- wurtzite ZnO (P63mc), Cu on Zn's site, charge 0, spin 1/2, about Cs symmetry, nucleus: O with 1 Cu at 1.89 Å and 3 Zn at 1.99 Å, 1.89 Å from the atom with the most spin: HSE06 (remark: its structure isn't quite that of the measured centre) net p spin on the atom (in its PAW sphere) 0.082 electrons
- low quartz (SiO2), oxygen-site sulfur, charge +1, spin 1/2, about C1 symmetry, nucleus: O with 2 Si at 1.62 Å, 2.93 Å from the atom with the most spin: HSE06 net p spin on the atom (in its PAW sphere) 0.017 electrons